compound & symmetry & system & theory & remark & result & experiment \\
\hline
antiperovskite Y3SnC & - & - & optB86b-vdW & - & magnetic moment 0.0 Bohr magnetons per atom & - \\
Ti2Si2O7(110) surface & C2/m, #12 & - & r2SCAN+rVV10 & - & ionization potential (IP) 4.5 eV & - \\
Ca2Pt2Zn & Immm & - & r2SCAN+rVV10 & - & magnetic moment 0.0 Bohr magnetons per atom & - \\
LaAu3Si2 & P6/mmm & (20-21) surface & r2SCAN meta-GGA & perhaps lowered by a distortion & surface energy per unit area 0.7 J/m2 & - \\
Y2ZrN3 & I4/mmm, #139 & - & r2SCAN, Reuss's bound at 300 K & - & bulk modulus (Reuss bound) at 300 K calculated with r²SCAN 185.6 GPa & - \\
ScFeAl & Amm2, #38 & - & r2SCAN meta-GGA & - & magnetic moment 0.6 Bohr magnetons per atom & - \\
LaBiTe & Pnma, #62 & - & r2SCAN+rVV10 & with spin-orbit coupling & energy relative to competing phases 55 meV per atom & - \\
LaZrSbO6 & P312 & - & r2SCAN meta-GGA & - & optical dielectric constant 3.89; lowest optical phonon frequency at Γ 96 cm-1; highest phonon frequency at Γ with the non-analytical term correction 690 cm-1; mean wavenumber of the polar vibrational modes 151 cm-1 & - \\
Sc3Ni2Zn3 & Cmcm, #63 & - & r2SCAN meta-GGA & - & shear modulus of elasticity 25 GPa; Young's modulus E 70 GPa & - \\
AgMg2AlS4 & I-42m, #121 & - & derived from AMSET without the carriers' screening of phonons (r2SCAN's bands fitted to HSE06's, with spin-orbit coupling), and from the phonons' Boltzmann equation (r2SCAN) & - & n-type zT_max at 600 K with κ_lat extrapolated from 300 K 0.1107 & - \\
BaAu2SnS4 & I222, #23 & - & AMSET without the carriers' screening of phonons (r2SCAN's bands fitted to HSE06's, with spin-orbit coupling) & - & Fröhlich scattering fraction for electrons in the impurity-free crystal at 900 K 98 %; thermoelectric power factor (PF) anisotropy ratio, best/worst axis, with electron doping optimised for the best axis (AMSET, T = 900 K) 1.6; n-type PF_max at 900 K (AMSET, best axis) 2.7 μW/(cm K²); electrical conductivity at an electron concentration of 10¹⁹ cm⁻³ and 900 K (AMSET) 12 S/cm; electron mobility at n = 10¹⁹ cm⁻³ and 900 K (AMSET) 7 cm² V⁻¹ s⁻¹ & - \\
Fe3Co4Ga & P4/mmm & - & r2SCAN meta-GGA & - & bulk modulus 205 GPa & - \\
Ni4Si & Cmmm, #65 & - & r2SCAN meta-GGA & - & formation energy from the elements -0.3 eV atom⁻¹ & - \\
AlPO4 & I-4, #82 & - & r2SCAN+rVV10 & - & formation energy from the elements -2.9 eV atom⁻¹ & AlPO4 (phase not stated): formation enthalpy -1733.8 kJ/mol (single crystal, 298 K) \\
Pd6Cu7 & P63/mmc & - & r2SCAN meta-GGA & - & mass density 10.58 g/cc; energy relative to competing phases 29 meV per atom; crystal binding energy relative to isolated atoms 4.08 eV atom⁻¹; N(EF) 0.33 per eV per atom & - \\
Mg2GaSbO6 & R3, #146 & - & Boltzmann equation in r2SCAN & - & fractional contribution of intermode tunnelling to κph at T = 300 K from the phonon Boltzmann equation in r2SCAN 2.27 %; ratio of largest to smallest principal lattice thermal conductivity at 300 K from the phonon Boltzmann equation at the r²SCAN level 1.15; lattice thermal conductivity along the least conductive direction at 300 K (r2SCAN) 11.9 W/(m K); average frequency-normalised phonon linewidth at 300 K (Boltzmann transport, r2SCAN) 1.22 %; r2SCAN BTE lattice thermal conductivity at 300 K, averaged over x, y and z 12.48 W/(m K) & - \\
Ta4Ga2C & C2/m, #12 & - & r2SCAN meta-GGA & - & phonon contribution to the resistivity at T = 300 K along the best-conducting axis 16.89 μΩ cm; ratio of the largest to the smallest principal resistivity 4.84; phonon contribution to the resistivity at 77 K (Ziman formula, r2SCAN meta-GGA) 4.48 μΩ cm; r2SCAN phonon-limited TCR at 300 K 0.367 % per K; Drude momentum relaxation time at T = 300 K calculated with r²SCAN 10.6 fs; plasma energy ħω_p (r2SCAN) 4.16 eV & - \\
Zn2OS & I-42d & - & r2SCAN meta-GGA & - & magnetic moment 0.0 Bohr magnetons per atom & - \\
Cd2TeSe & R3m, #160 & - & r2SCAN+rVV10 & - & shear modulus of elasticity 14 GPa; Young's modulus E 38 GPa & - \\
MgVO3 & Cmcm, #63 & temperature: 300, mass of: Mg, mass: 182.4 & Boltzmann equation in r2SCAN, with Mg's mass set to 182.4 & without scattering by spins & κl,b (300 K, BTE, r2SCAN, mass substitution on one element) 6.63 W/(m K); κL along c at 300 K (r2SCAN BTE, mass of one atomic species changed) 11.11 W/(m K) & - \\
Na2Pd3Sn5 & Pnma, #62 & - & r2SCAN meta-GGA & - & shear modulus of elasticity 22 GPa; Young's modulus E 59 GPa & - \\
HfTiC2 & R-3m, #166 & - & r2SCAN meta-GGA & - & formation energy from the elements -1.0 eV atom⁻¹ & - \\
Sr3Fe2MoO9 & C2/m, #12 & - & r2SCAN with the gap of HSE06, with independent particles & - & Im(ñ) of the film at 248 nm 1.29; thin-film refractive index (n) at λ = 248 nm 3.13 & - \\
usovite-type Ba2CaCoV2F14 & - & - & r2SCAN+U & - & formation energy from the elements -3.6 eV atom⁻¹ & - \\